Compound, Space group, Case, Method, Remark, Result, measured
alpha-silver gallium oxide, -, carriers: holes, "HSE06 with spin-orbit coupling where it matters, averaged at 300 K, over all directions", -, average hole effective mass (HSE06) 0.95 m₀, -
LaKSiO4, #62, -, hybrid DFT (HSE06), -, calculated bandgap energy 6.5 eV, -
Zn2CdMgTe4, #121, "neutral vacancy on the Te sublattice, Te-rich", r2SCAN+rVV10, -, formation energy 3.1 eV, -
V9Sc7O24, #1, -, r2SCAN+U+rVV10, -, formation energy -3.1 eV/atom, -
PtSe, #84, face: (0 0 1), "a learned potential, on slabs that it relaxed and DFT didn't", -, "Wulff-averaged surface energy from slabs optimized by a machine learning interatomic potential without DFT relaxation 1.31 J m⁻²; relative area of the predominant {hkl} family on the equilibrium crystal shape (ECS), from MLIP-optimized slabs without DFT reoptimization 22 %; flatness of the equilibrium crystal shape from slabs relaxed with a machine-learning potential rather than DFT 1; equilibrium crystal shape (ECS) elongation from MLFF-relaxed slabs without DFT relaxation 1.01; Wulff shape sphericity (MLIP-relaxed slabs, no DFT relaxation) 0.97; proportion of the equilibrium habit covered by {001} faces, based on MLP-relaxed slabs without DFT re-relaxation 2 %", -
Bi4CaO9, #36, -, DFT (r2SCAN), -, formation energy -1.4 eV/atom, -
PrSeF, #129, -, r2SCAN+rVV10, -, mean atomic volume 20 Å³ per atom, -
CaGe4O9, #5, -, DFT (r2SCAN), -, density 4.65 g/cm3; energy above the convex hull of competing phases 27 meV per atom; cohesive energy (E_coh) 5.14 eV/atom, CaGe4O9 (hexagonal): density 4.61 g/cm³
Sr7Zr8SnB16O48, #148, -, r2SCAN0, -, density 4.13 g/cm3; energy above the convex hull of competing phases 24 meV per atom, -
(001) Nb2Ti3C4 surface, #12, -, DFT (r2SCAN), -, surface energy per unit area 2.5 J m⁻², -
Ni5SiS2, #139, -, DFT (r2SCAN), -, compression modulus 49 GPa, -
TaBO4, I41/amd, -, hybrid DFT (HSE06), -, calculated smallest valence-to-conduction band separation at the same k-point 5.30 eV; density 8.04 g/cm3; energy above the convex hull of competing phases -56 meV per atom, density 7.86 g/cm³ (behierite)
BaSbO2Cl, #63, -, r2SCAN+rVV10, -, formation energy -2.4 eV/atom, -
LaRh3Ga2, P6/mmm, (21-31) surface, DFT (r2SCAN), -, work function 4.0 eV, -
(100) Ta5Ba2O9 surface, #123, -, DFT (r2SCAN), -, surface energy per unit area 1.4 J m⁻², -
HgCu2O4, #2, -, r2SCAN+rVV10, -, shear modulus 22 GPa; Young's modulus 61 GPa, -
InTeS, P21/c, -, r2SCAN+rVV10, -, density 4.73 g/cm3; energy above the convex hull of competing phases 123 meV per atom; cohesive energy (E_coh) 3.17 eV/atom, -
(201) Ga4SrO7 surface, #15, -, r2SCAN+rVV10, -, surface energy per unit area 1.3 J m⁻², -
Mg2SrBa3Si4O14, #8, -, hybrid DFT (HSE06), -, calculated bandgap energy 6.3 eV, -
RbAlW2O8, P-3m1, -, r2SCAN+U, -, shear modulus 30 GPa; Young's modulus 72 GPa, -
strontium nickelate, #182, -, r2SCAN+U, -, net spin moment 0.0 Bohr magnetons per atom, -
Hf2Se3S3, Pm, -, G₀W₀@r2SCAN (with r2SCAN's spin-orbit coupling added), -, calculated smallest direct gap from G0W0 with spin-orbit coupling 1.71 eV; calculated offset of the smallest direct gap above the band gap in G0W0 with SOC 0.35 eV, -
BiHoSr2O6, #14, -, DFT (PBEsol), -, density 7.34 g/cm3, -
(001) Fe2Mn13 surface, #2, -, RPBE, relaxed again to a c axis 15% shorter than its try's, ΔE_O (RPBE) -1.22 eV; ΔE_C (RPBE) 1.44 eV; RPBE adsorption energy of C relative to that of O 2.66 eV, -